Relaxed structures from a DFT study of these cases:
- Cu in place of one Ti atom 0.2 Å below the TiN(100) surface
- Cu in place of one Ti atom 2.2 Å below the TiN(100) surface
- Cu in place of one Ti atom 4.2 Å below the TiN(100) surface

They can include metastable forms, forms that only their symmetry keeps from distorting, and reference structures, such as a clean host or a free molecule. Many lattices were held, and may come from another functional. Learned potentials proposed many of the starting structures, and made any amorphous part.

A slab (1 Cu, 48 N and 47 Ti atoms), relaxed in rev-vdW-DF2 with the first 32 atoms held:
96
Lattice="8.4645 0 0 0 8.4645 0 0 0 24.1" pbc="T T F"
N 0 0 5.5
Ti 2.116 0 5.5
N 4.232 0 5.5
Ti 6.348 0 5.5
Ti 0 2.116 5.5
N 2.116 2.116 5.5
Ti 4.232 2.116 5.5
N 6.348 2.116 5.5
N 0 4.232 5.5
Ti 2.116 4.232 5.5
N 4.232 4.232 5.5
Ti 6.348 4.232 5.5
Ti 0 6.348 5.5
N 2.116 6.348 5.5
Ti 4.232 6.348 5.5
N 6.348 6.348 5.5
Ti 0 0 7.616
N 2.116 0 7.616
Ti 4.232 0 7.616
N 6.348 0 7.616
N 0 2.116 7.616
Ti 2.116 2.116 7.616
N 4.232 2.116 7.616
Ti 6.348 2.116 7.616
Ti 0 4.232 7.616
N 2.116 4.232 7.616
Ti 4.232 4.232 7.616
N 6.348 4.232 7.616
N 0 6.348 7.616
Ti 2.116 6.348 7.616
N 4.232 6.348 7.616
Ti 6.348 6.348 7.616
Ti 2.116 0.001 9.723
Ti 6.348 0.005 9.726
Ti 0 2.116 9.724
N 2.116 2.116 9.742
Ti 4.232 2.116 9.723
N 6.348 2.116 9.738
Ti 2.116 4.232 9.724
N 4.233 4.233 9.741
Ti 6.348 4.228 9.726
N 8.463 4.234 9.741
Ti 0.005 6.349 9.726
N 2.116 6.348 9.738
Ti 4.227 6.349 9.727
N 6.348 6.348 9.699
N 4.233 8.463 9.741
N 8.463 8.463 9.741
N 6.348 0.001 11.821
N 4.235 2.116 11.821
N 8.461 2.116 11.821
N 2.116 4.235 11.821
N 6.348 4.232 11.822
N 0 6.349 11.822
N 4.232 6.349 11.821
Ti 6.348 6.35 11.779
N 2.116 8.462 11.821
Ti 0 0 11.874
Ti 4.231 0.001 11.875
Ti 2.116 2.117 11.885
Ti 6.348 2.116 11.861
Ti 0 4.232 11.873
Ti 4.232 4.232 11.873
Ti 2.116 6.348 11.862
Ti 2.116 0.007 13.931
Ti 0.006 2.116 13.931
Ti 4.226 2.116 13.931
Ti 2.116 4.227 13.931
Ti 6.348 4.307 13.93
Ti 4.307 6.348 13.928
N 6.349 6.347 13.896
Ti 8.39 6.348 13.929
Ti 6.348 8.39 13.926
N 2.116 2.117 13.977
N 6.348 2.115 13.973
N 4.237 4.237 13.975
N 8.46 4.237 13.975
N 2.116 6.349 13.974
N 4.237 8.46 13.977
N 8.459 8.46 13.976
Ti 2.115 2.121 15.946
Ti 6.348 2.118 15.943
Ti 4.264 4.267 15.945
Ti 8.431 4.267 15.944
Ti 2.116 6.351 15.943
Ti 4.259 8.438 15.946
Ti 8.434 8.436 15.946
N 6.351 0.064 16.08
N 4.24 2.116 16.109
N 8.457 2.116 16.108
N 2.116 4.241 16.109
N 6.351 4.164 16.064
N 0.062 6.342 16.07
N 4.172 6.342 16.076
N 2.116 8.457 16.11
Cu 6.314 6.448 16.316

A slab (1 Cu, 48 N and 47 Ti atoms), relaxed in rev-vdW-DF2 with the first 32 atoms held:
96
Lattice="8.4645 0 0 0 8.4645 0 0 0 24.1" pbc="T T F"
N 0 0 5.5
Ti 2.116 0 5.5
N 4.232 0 5.5
Ti 6.348 0 5.5
Ti 0 2.116 5.5
N 2.116 2.116 5.5
Ti 4.232 2.116 5.5
N 6.348 2.116 5.5
N 0 4.232 5.5
Ti 2.116 4.232 5.5
N 4.232 4.232 5.5
Ti 6.348 4.232 5.5
Ti 0 6.348 5.5
N 2.116 6.348 5.5
Ti 4.232 6.348 5.5
N 6.348 6.348 5.5
Ti 0 0 7.616
N 2.116 0 7.616
Ti 4.232 0 7.616
N 6.348 0 7.616
N 0 2.116 7.616
Ti 2.116 2.116 7.616
N 4.232 2.116 7.616
Ti 6.348 2.116 7.616
Ti 0 4.232 7.616
N 2.116 4.232 7.616
Ti 4.232 4.232 7.616
N 6.348 4.232 7.616
N 0 6.348 7.616
Ti 2.116 6.348 7.616
N 4.232 6.348 7.616
Ti 6.348 6.348 7.616
N 0 0.003 9.741
Ti 2.117 0.001 9.723
N 4.232 0.004 9.736
Ti 6.347 0.001 9.723
Ti 0 2.116 9.744
N 2.12 2.116 9.736
Ti 4.232 2.116 9.697
N 6.344 2.116 9.736
N 0 4.23 9.741
Ti 2.117 4.231 9.723
N 4.232 4.228 9.736
Ti 6.347 4.231 9.723
Ti 0 6.348 9.739
N 2.119 6.348 9.741
Ti 4.232 6.348 9.744
N 6.346 6.348 9.741
N 2.115 -0.001 11.813
N 0 2.116 11.818
N 4.232 2.116 11.771
N 2.115 4.233 11.813
N 6.349 4.233 11.813
N 0 6.349 11.814
N 4.232 6.349 11.818
N 6.349 8.464 11.813
Ti 0 0.015 11.871
Ti 4.232 0.022 11.875
Ti 2.138 2.116 11.875
Ti 6.327 2.116 11.875
Ti 0 4.217 11.871
Ti 4.232 4.21 11.875
Ti 2.132 6.348 11.871
Ti 6.333 6.348 11.871
Ti 2.12 0.004 13.913
Ti 6.345 0.004 13.913
Ti 0 2.116 13.896
Ti 2.12 4.229 13.913
Ti 6.345 4.229 13.913
Ti 0 6.349 13.906
Ti 4.232 6.348 13.896
N 0 0.007 13.971
N 2.093 2.116 13.981
N 6.371 2.116 13.981
N 0 4.225 13.971
N 4.232 4.255 13.981
N 2.123 6.348 13.971
N 6.341 6.348 13.971
N 4.232 8.442 13.981
Cu 4.231 2.115 14.206
Ti 0 0.01 15.938
Ti 4.232 0.011 15.943
Ti 2.127 2.116 15.943
Ti 6.338 2.116 15.943
Ti 0 4.222 15.938
Ti 4.232 4.221 15.943
Ti 2.126 6.348 15.938
Ti 6.338 6.348 15.938
N 2.115 -0.001 16.096
N 6.349 -0.001 16.096
N 0 2.116 16.115
N 2.115 4.233 16.096
N 6.349 4.233 16.096
N 0 6.348 16.109
N 4.232 6.348 16.115
N 4.232 2.116 16.292

A slab (1 Cu, 48 N and 47 Ti atoms), relaxed in rev-vdW-DF2 with the first 32 atoms held:
96
Lattice="8.4645 0 0 0 8.4645 0 0 0 24.1" pbc="T T F"
N 0 0 5.5
Ti 2.116 0 5.5
N 4.232 0 5.5
Ti 6.348 0 5.5
Ti 0 2.116 5.5
N 2.116 2.116 5.5
Ti 4.232 2.116 5.5
N 6.348 2.116 5.5
N 0 4.232 5.5
Ti 2.116 4.232 5.5
N 4.232 4.232 5.5
Ti 6.348 4.232 5.5
Ti 0 6.348 5.5
N 2.116 6.348 5.5
Ti 4.232 6.348 5.5
N 6.348 6.348 5.5
Ti 0 0 7.616
N 2.116 0 7.616
Ti 4.232 0 7.616
N 6.348 0 7.616
N 0 2.116 7.616
Ti 2.116 2.116 7.616
N 4.232 2.116 7.616
Ti 6.348 2.116 7.616
Ti 0 4.232 7.616
N 2.116 4.232 7.616
Ti 4.232 4.232 7.616
N 6.348 4.232 7.616
N 0 6.348 7.616
Ti 2.116 6.348 7.616
N 4.232 6.348 7.616
Ti 6.348 6.348 7.616
N 2.116 6.348 9.647
N 0 0 9.742
Ti 2.116 0.001 9.745
N 4.232 0 9.742
Ti 0.005 2.116 9.728
N 2.116 2.116 9.742
Ti 4.228 2.116 9.728
N 6.348 2.116 9.74
N 0 4.233 9.742
Ti 2.116 4.232 9.745
N 4.232 4.233 9.742
Ti 6.348 4.237 9.728
Ti 0 6.348 9.745
Ti 4.233 6.348 9.745
N 6.348 6.348 9.742
Ti 6.348 8.46 9.728
Cu 2.118 6.349 11.717
N 2.116 0.032 11.825
N 0.006 2.116 11.816
N 4.227 2.116 11.816
N 2.116 4.2 11.825
N 6.348 4.238 11.816
N 4.265 6.348 11.825
N 8.433 6.348 11.825
N 6.348 8.459 11.816
Ti 2.116 2.116 11.882
Ti 6.348 2.116 11.874
Ti 0.018 4.25 11.868
Ti 4.214 4.25 11.868
Ti 6.349 6.348 11.882
Ti 0.018 8.447 11.868
Ti 4.214 8.447 11.868
Ti 2.116 0.005 13.913
Ti 0.019 2.116 13.911
Ti 4.213 2.116 13.911
Ti 2.116 4.227 13.913
Ti 6.348 4.251 13.911
Ti 4.238 6.348 13.913
Ti 8.459 6.348 13.913
Ti 6.348 8.446 13.911
N 2.116 2.116 13.962
N 6.348 2.116 13.973
N 0.002 4.234 13.974
N 4.231 4.234 13.974
N 6.348 6.348 13.962
N 0.002 8.463 13.974
N 4.231 8.463 13.974
N 2.116 6.348 14.086
Ti 2.116 2.116 15.943
Ti 6.348 2.116 15.938
Ti 0.001 4.233 15.946
Ti 4.231 4.233 15.946
Ti 6.348 6.348 15.943
Ti 0.001 8.464 15.946
Ti 4.231 8.464 15.946
Ti 2.116 6.348 16.027
N 0.002 2.116 16.111
N 4.231 2.116 16.111
N 2.116 4.24 16.118
N 6.348 4.234 16.111
N 0.007 6.348 16.118
N 4.225 6.348 16.118
N 2.116 8.457 16.118
N 6.348 8.463 16.111
